* Y2Ga4ScAlN8 in Amm2, -3% uniaxial strain parallel to [001]: PBEsol atomic volume 13 Å³ per atom
* ScCuSSe in C2/m: HSE06 atomic volume 20 Å³ per atom
* MgPt2Al in P4/mmm: LDA atomic volume 15 Å³ per atom
* Hg6Zn4Se2TeS7 in Pm: PBEsol atomic volume 24 Å³ per atom
* Li2InAlSSe3 in P1: r2SCAN atomic volume 24 Å³ per atom
* BaCuTiH6 in F-43m, +1% uniaxial strain parallel to [111]: PBEsol atomic volume 12 Å³ per atom
* In6AlP5Sb2 in R3m, -2.4% biaxial strain in the (0001) plane: PBEsol atomic volume 26 Å³ per atom
* BeHg2Zn2S5 in C222_1: PET-OMAD-S (machine-learned potential) atomic volume 20 Å³ per atom
* W5Si3 (pentatungsten trisilicide) in I4/mcm, under biaxial strain of +1.6% in the (110) plane: HSE06 atomic volume 14 Å³ per atom
* Ti5ZnTl2 in I4/mmm: PBEsol atomic volume 17 Å³ per atom
* Ta2SnSi3C6 in P1: r2SCAN atomic volume 13 Å³ per atom
* MnFe15 in Pm-3m: vdW-DF2 atomic volume 12 Å³ per atom